Simulation summary

Compound & Method & Volume [Å³ per atom] \\
\hline
3R-YCuO$_2$ & DFT-r2SCAN & 15.3 \\